Calculated properties

transition-state theory on rev-vdW-DF2//r2SCAN+rVV10 predicts that H2 adsorbed on a full inhibitor layer of 1-hexyne (bound by BuCCH → C6H9* + ½ H2; 5.6 per nm²) on TiN(100) (clean surface) (lateral cell area 1.78 nm², under 10 Pa of gas) (remark: r2SCAN+rVV10 missed its lab check on layers' densities and losses; may be too slow, as its settled product isn't used) has a log10 of the fractional coverage of physisorbed or chemisorbed intact molecules in equilibrium with the gas at 250 °C, not counting reactions of -7.8.

ωB97M-V//r2SCAN+rVV10 predicts that a full inhibitor layer of butanethiol (bound by BuSH + OH* → C4H9S* + H2O) on GaN(0001) with 75% of the surface Ga atoms bearing OH and 25% bearing H₂O (1.05 nm² surface unit cell, packing density 2.9 molecules/nm²) (remark: r2SCAN+rVV10 missed its lab check on layers' densities and losses; another form might fill its gaps; the slab has a lower form; this layer may not form) has a reaction energy per molecule, averaged over the layer of -0.10 eV.

transition-state theory on rev-vdW-DF2//r2SCAN+rVV10 (no better than guessing on published processes) predicts that the initial uptake of tricarbonyl(2,3-dimethylbutadiene)ruthenium with no inhibitor on TiN(111), with a full layer of F in the places of the next N versus methylated amorphous SiO2 (a model of SiOCH), with 2.8 Si-CH3 and 1.4 OH per nm² (precursor partial pressure 10 Pa) (remark: this method missed its lab check on sticking probabilities; first steps on ideal surfaces, not a film's selectivity; one patch of a glass that a learned potential made; the limits are for a further step that takes 1 s or no time; the slab may have a lower form; this approach missed its lab check on selectivity; uptake on F-covered TiN may be too high; uptake on SiOCH may be too low) has a lower limit of log10 of the uptake rate on F-covered TiN over that on SiOCH (250 °C) of -4.8, a lower limit of log10 of the uptake rate on F-covered TiN over that on SiOCH (350 °C) of -3.7, a upper limit of log10 of the uptake rate on F-covered TiN over that on SiOCH (250 °C) of -2.4 and a upper limit of log10 of the uptake rate on F-covered TiN over that on SiOCH (350 °C) of -1.2.

transition-state theory on optB88-vdW//r2SCAN+rVV10 predicts that the reaction O-H* + HfCl4 → O-HfCl3* + HCl at a full inhibitor layer of pyridine (bound by pyridine → C5H4N* + H*; 2.0 per nm²) on native oxide of molybdenum, modeled as amorphous MoO₃ with 4.1 OH per nm² (lateral cell area 1.46 nm², under 10 Pa of gas) (remark: not checked against measurements; a structure isn't fully relaxed; from a constrained structure, not a true saddle; its electronic state is in doubt; one patch of a glass that a learned potential made; with estimated vibrations) has a common logarithm of the net per-site reaction rate in s⁻¹ at 150 °C, competition from other reactions ignored of 4.0.